DD-r2SCAN run on 4H-SiC (space group P63mc), Mg on Si's site next to P on Si's site, in its lowest form at each charge (remark: not checked against measurements) finished: (+1/0) defect level above the top of the valence band = 0.49 eV, linear pressure coefficient of ε(+1/0) − E_VBM = 0 meV/GPa, pressure coefficient of E_C − ε(+1/0) = 3 meV/GPa
G0W0 from r2SCAN + r2SCAN relaxation energies run on ordered Ga0.75Al0.25P (space group No. 215), point defect Ti_Al, alloy with ordered site occupancies (remark: less sure for a partly filled d or f shell; not converged with the cell's size; not checked against measurements) finished: (+1/0) defect level above the top of the valence band = 1.22 eV
r2SCAN run on aluminum nitride, Si_Al–S_N pair, charge-state-specific ground-state geometry (remark: the pair may not be bound; not checked against measurements) finished: (+2/+1) defect level above the top of the valence band = 3.52 eV, linear pressure coefficient of ε(+2/+1) − E_VBM = 7 meV/GPa, pressure coefficient of E_C − ε(+2/+1) = 35 meV/GPa
DD-r2SCAN run on monoclinic hafnium oxide (space group No. 14), Al_Hf–Al_Hf pair, charge-state-specific ground-state geometry (remark: its two charges lie on unlike sites or axes; not checked against measurements) finished: (0/−2) defect level above the top of the valence band = 2.14 eV, linear pressure coefficient of ε(0/-2) − E_VBM = 16 meV/GPa, pressure coefficient of E_C − ε(0/-2) = -8 meV/GPa
DD-RSH-CAM run on tetragonal barium titanate (space group No. 99), point defect Cr_i (remark: the perfect host is probably unstable at 0 K; a lower state may be missing; less sure for a partly filled d or f shell; this method missed its lab check) finished: (+2/+1) defect level above the top of the valence band = 3.71 eV, (+2/+1) defect level below the bottom of the conduction band = 0.61 eV
DD-RSH-CAM run on orthorhombic antimony selenide (space group No. 62), point defect Pd_i (remark: a lower state may be missing; less sure for a partly filled d or f shell; a charge may not be stable; this method missed its lab check) finished: (+4/+2) defect level above the top of the valence band = 0.09 eV, (+4/+2) defect level below the bottom of the conduction band = 1.28 eV
r2SCAN run on gallium arsenide, point defect Au_Ga, charge-state-specific ground-state geometry (remark: the spin is unsure) finished: (0/−1) defect level above the top of the valence band = 0.28 eV, linear pressure coefficient of ε(0/-1) − E_VBM = 1 meV/GPa, pressure coefficient of E_C − ε(0/-1) = 109 meV/GPa; vs experiment: GaAs (F-43m): defect level above the valence band 0.397 eV (for Au, acceptor, substitutional, DLTS)
HSE06 run on low quartz (silica), Sn_Si–S_O pair, M_tot = 1 μ_B at q = +3, M_tot = 0 μ_B at q = +2, metastable state at q = +2 (remark: it has rearranged away from the named sites; one charge is never the lowest (negative U); an unsure charge correction) finished: (+3/+2) defect level above the top of the valence band = 1.61 eV, (+3/+2) defect level below the bottom of the conduction band = 6.21 eV
HSE06 run on InAlP2 (space group P-4m2), Ta on Al's site (remark: spin-orbit coupling matters here, and is left out; less sure for a partly filled d or f shell; a charge may not be stable) finished: (0/−1) defect level above the top of the valence band = 2.19 eV, (0/−1) defect level below the bottom of the conduction band = 0.07 eV
HSE06 run on zinc oxide, point defect Os_Zn, M_tot = 2 μ_B at q = +2, M_tot = 3 μ_B at q = +1, metastable state at q = +2 (remark: the spin is unsure) finished: (+2/+1) defect level above the top of the valence band = 2.10 eV, (+2/+1) defect level below the bottom of the conduction band = 0.45 eV
DD-r2SCAN run on rutile germanium dioxide, point defect Hg_Ge, charge-state-specific ground-state geometry (remark: not checked against measurements) finished: (0/−1) defect level above the top of the valence band = 2.37 eV, linear pressure coefficient of ε(0/-1) − E_VBM = 30 meV/GPa, pressure coefficient of E_C − ε(0/-1) = 22 meV/GPa
DD-r2SCAN run on hexagonal La2O3 (space group P-3m1), vanadium (V, which isn't a vacancy) on La's site, net spin 2 μB at charge 0 and 3 μB at charge -1 finished: (0/−1) defect level above the top of the valence band = 4.67 eV, (0/−1) defect level below the bottom of the conduction band = 1.36 eV
r2SCAN run on carbon (space group No. 227), V_C–V_C pair, total magnetization (μB): 1 for q = -1, 0 for q = -2 (remark: the spin is unsure; may be a broken-symmetry spin state; this method missed its lab check) finished: (−1/−2) defect level above the top of the valence band = 2.59 eV, (−1/−2) defect level below the bottom of the conduction band = 1.77 eV
HISS run on m-zirconia, point defect Se_O, O site surrounded by 3 Zr atoms averaging 2.09 Å away, m_tot(q = +3) = 1 μB, m_tot(q = +2) = 0 μB (remark: it has rearranged away from the named sites; one charge is never the lowest (negative U); this method missed its lab check) finished: (+3/+2) defect level above the top of the valence band = 1.80 eV, (+3/+2) defect level below the bottom of the conduction band = 4.33 eV
HSE06 run on ordered Ga0.5Al0.5Sb (space group No. 115), point defect P_Ga, alloy with ordered site occupancies (remark: a charge may not be stable; spin-orbit coupling matters here, and is left out) finished: (+2/+1) defect level above the top of the valence band = 0.28 eV, (+2/+1) defect level below the bottom of the conduction band = 0.81 eV
r2SCAN run on alpha-Al2O3 (space group R-3c), Ca on Al's site next to Mg on Al's site, in its lowest form at each charge (remark: not checked against measurements) finished: (0/−1) defect level above the top of the valence band = 0.15 eV, linear pressure coefficient of ε(0/-1) − E_VBM = -10 meV/GPa, pressure coefficient of E_C − ε(0/-1) = 60 meV/GPa
DD-r2SCAN run on rhombohedral lanthanum aluminate, V_O–Mg_Al pair, charge-state-specific ground-state geometry (remark: not checked against measurements) finished: (+1/0) defect level above the top of the valence band = 4.10 eV
G0W0 from r2SCAN + r2SCAN+rVV10 relaxation energies run on ordered Mg0.5Zn0.5Se (space group No. 115), point defect B_Mg, alloy with ordered site occupancies (remark: a charge may not be stable; the host's gap may be too narrow; not converged with the cell's size; not checked against measurements) finished: (+1/−1) defect level above the top of the valence band = 3.30 eV
DD-r2SCAN run on sinoite (disilicon dinitride oxide), B_Si–B_Si pair, charge-state-specific ground-state geometry (remark: the pair may not be bound; not checked against measurements) finished: (−1/−2) defect level above the top of the valence band = 3.54 eV, linear pressure coefficient of ε(-1/-2) − E_VBM = 20 meV/GPa, pressure coefficient of E_C − ε(-1/-2) = 44 meV/GPa
HSE06 + a hydrogenic model with r2SCAN's band mass run on cubic boron arsenide, point defect Ag_i (remark: a lower state may be missing; less sure for a partly filled d or f shell; this method missed its lab check) finished: (+1/0) defect level above the top of the valence band = 1.78 eV, (+1/0) defect level below the bottom of the conduction band = 0.05 eV
DD-r2SCAN run on ordered Hf0.5Zr0.5O2 (space group No. 7), V_O–V_O pair, O site with Hf×2, Zr×1 at ⟨d⟩ = 2.11 Å plus O site with Hf×2, Zr×2 at ⟨d⟩ = 2.19 Å, spin moment 1 μB at q = +3, 0 μB at q = +2, metastable configuration for q = +3 (remark: one charge is never the lowest (negative U); the pair isn't bound at some charges) finished: (+3/+2) defect level above the top of the valence band = 3.98 eV, (+3/+2) defect level below the bottom of the conduction band = 2.35 eV